At the PET-OMAD-S+D3(BJ) (machine-learned potential) level, monoclinic HfK2Li2Se4 (C2/m, No. 12) shows an isotropic shear modulus μ (Hill approximation) of 26.00 GPa, a Young's modulus E in the Hill approximation of 64.00 GPa, a VRH Poisson's ratio of 0.231, an isotropic aggregate VP of 3.896 km s⁻¹, a transverse elastic wave velocity in the polycrystal of 2.305 km s⁻¹ and a Debye temperature from elastic constants of 270.9 K.
At the PET-OMat-S (machine-learned potential) level, monoclinic Mg2N3Nb (C2/c, No. 15) (lattice parameters set to Mg2SbN3 values) shows an isotropic shear modulus μ (Hill approximation) of 63.02 GPa, a Young's modulus E in the Hill approximation of 160.8 GPa, a VRH Poisson's ratio of 0.276, an isotropic aggregate VP of 7.241 km s⁻¹, a transverse elastic wave velocity in the polycrystal of 4.028 km s⁻¹ and a Debye temperature from elastic constants of 566.9 K.
At the rVV10 level, monoclinic F3Rn (P21/c, No. 14) shows an isotropic shear modulus μ (Hill approximation) of 8.59 GPa, a Young's modulus E in the Hill approximation of 22.33 GPa and a VRH Poisson's ratio of 0.299.
According to PET-OMAD-S (machine-learned potential), Y3PSb2 (P-3m1) has an isotropic shear modulus μ (Hill approximation) of 40.61 GPa, a Young's modulus E in the Hill approximation of 102.1 GPa, an elastic tensor component C11 of 118.9 GPa, an elastic tensor component C12 of 35.87 GPa, an elastic tensor component C13 of 53.42 GPa and an elastic tensor component C33 of 108.0 GPa.